Calculated properties

With DD-PBE0 on HSE06 geometries, we obtain for interstitial Mo in wurtzite GaN (P63mc) (charge +2, spin 1, about Cs symmetry, nucleus: Ga with 3 N at 1.81 to 2.07 Å, 1 Mo at 2.31 Å and 1 Ga at 2.73 Å, 2.31 Å from the atom with the most spin) a ⁶⁹Ga quadrupolar coupling constant C_Q of -84.2 MHz and a Voronoi atomic spin population ρ of -0.002 electrons.